{"formula": "anatase-phase TiO2 (space group I41/amd) with 6.25% of the Ti atoms replaced by Ge (1.8×10²¹ cm⁻³)", "case": "periodic dopants in charge state q = 0, undoped lattice parameters from r2SCAN, w/o SOC", "xc": "r2SCAN meta-GGA", "remark": "not checked against measurements", "E_V(doped) − E_V(undoped) with the host cores aligned [eV]": 0.020, "fraction of spectral weight preserved at the valence band edge [%]": 99, "Ge character of the VBM [%]": 0.0, "conduction-band shift ΔE_c relative to the undoped crystal, aligned at the host cores [eV]": 0.073, "conduction-band-edge spectral weight after doping [%]": 89, "Ge share of the CB edge [%]": 0.0}
{"formula": "reaction 1/3 [CuI]3(g) + 1/4 SiH4(g) → Cu(s) + 1/4 SiI4(g) + 1/2 H2(g)", "xc": "CCSD(T) with measured sublimation enthalpies", "enthalpy change of the reaction at 298 K [eV]": -0.15}
{"formula": "3C-carborundum", "sg": "F-43m", "case": "interstitial Mo diffusion, path: the lowest for long-range travel, charge 0", "xc": "r2SCAN meta-GGA", "remark": "not checked against measurements", "migration energy E_m at ΔV/V_0 = -1.5% (hydrostatic) [eV]": 2.404, "migration energy E_m at ΔV/V_0 = +1.5% (hydrostatic) [eV]": 2.370, "migration energy at -2% biaxial strain in the (001) plane for the most favorable orientation [eV]": 2.328, "migration energy at +2% biaxial strain in the (001) plane for the most favorable orientation [eV]": 2.299, "migration energy at -1% strain under uniaxial stress along [110], most favorable orientation [eV]": 2.339, "migration energy at +1% strain under uniaxial stress along [110], most favorable orientation [eV]": 2.309}
{"formula": "reactant complex of the gas-phase oxidative addition Rh(acac) + HBr → RhH(acac)Br", "case": "triplet; acac: acetylacetonate", "xc": "ωB97X-D3(BJ)", "Br–H distance (bond broken in the reaction) [Å]": 1.44, "Br–H Mayer BO (bond cleaved in the reaction)": 0.92, "separation of the rhodium and bromine atoms between which the reaction forms a bond [Å]": 2.55, "MBO(Rh–Br) for the bond formed during the reaction": 0.45, "separation of the rhodium and hydrogen atoms between which the reaction forms a bond [Å]": 2.80, "MBO(Rh–H) for the bond formed during the reaction": 0.00}
{"formula": "titanium diboride (TiB2)", "sg": "P6/mmm", "case": "interstitial vanadium diffusion", "xc": "optB86b-vdW on r2SCAN geometries", "remark": "not checked against measurements", "E_m in the (001) plane [eV]": 0.79, "3D migration barrier [eV]": 2.53}
{"formula": "carbon (C)", "sg": "Fd-3m", "case": "defect pair of substitutional Be and a native C interstitial, charge -1, spin 1/2, about C1 symmetry, nucleus: C with 4 C at 1.48 to 1.56 Å, 2.05 Å from the atom with the most spin", "xc": "HSE06 hybrid DFT", "remark": "this charge is never the stable one", "¹³C Fermi contact term a [MHz]": 50.8, "anisotropic ¹³C HFC A_aniso (A∥ = A_iso + 2A_aniso) [MHz]": 3.63, "net unpaired spin inside the atomic Voronoi polyhedron [electrons]": 0.035, "s-orbital spin population in the atom's PAW sphere [electrons]": 0.007, "p-orbital spin population in the atom's PAW sphere [electrons]": 0.013}
{"formula": "gaseous SnF4(OH2)", "case": "name: aquatetrafluorotin", "xc": "G0W0@ωB97X-D3(BJ)//ωB97X-D3(BJ)", "binding energy of occupied level 1, counted from the highest, with levels of like energy grouped [eV]": 14.7}
{"formula": "the reaction C2H5* → CH3* + CH2* on Si/Ti-terminated C54-TiSi2(131) (axes a < b < c)", "xc": "RPBE//rev-vdW-DF2", "remark": "not checked against measurements", "ΔE of reaction with adsorbates at infinite separation [eV]": 0.03}